Calculated properties

| Formula | System | Theory | Result |
|---|---|---|---|
| β-Si3N4(0001) with 6.0 × 10^14 cm⁻² NH2 and 6.0 × 10^14 cm⁻² NH | etch step (*N)2(*NH)SiF + HF(g) + NH3(g) → (*N)2SiF2···*NH2 + NH3(g) (HF adding across the Si-N back bond (to *NH), with NH3 as the proton's relay), lateral cell area of 1.50 nm² | r2SCAN+rVV10 | new Si–F bond length in the product 1.70 Å; new N–H bond length in the product 1.05 Å |
| α-quartz SiO2(0001) with 9.7 geminal OH groups per nm² | etch step (*O)2Si(OH)2 + HF(g) → (*O)SiF(OH)2 + *OH (HF breaking the Si-O back bond), lateral cell area of 1.44 nm² | r2SCAN+rVV10 | new Si–F bond length in the product 1.60 Å; new O–H bond length in the product 0.97 Å |
| Si(111), with one H on each top Si atom | etch step (*Si)2SiF2 + HF(g) + HF(g) → (*Si)SiF3 + *SiH + HF(g) (HF breaking the Si-Si back bond, with a second HF as the proton's relay; once the site has reacted with 1 HF), 1.15 nm² cell | r2SCAN+rVV10 | new Si–F bond length in the product 1.59 Å; new Si–H bond length in the product 1.48 Å |